When a top Al atom (originally bonded to 5 F) carrying 1 CF3COO (the surface has 1 F fewer) on fivefold-coordinated site on the α-AlF3 (01-12) surface (1.92 nm² cell) is calculated with r2SCAN+rVV10, the Bader net atomic charge (NAC) of Al is 2.66 e, the combined Bader charge of the ligands is -0.85 e, the outward displacement of the Al atom is 0.17 Å, the shortest bond distance from the Al atom to the surface is 1.79 Å and the number of bonds still linking the Al atom to the surface is 5.